r2SCAN predicts that I trapped at a vacancy in W (Pm3̄n) (lowest in energy of the symmetry-distinct W sites, I–W coordination number 14) has a shortest iodine-tungsten distance of 2.58 Å and an off-centre distance of iodine from the closest ideal tungsten site (vacated) of 0.00 Å.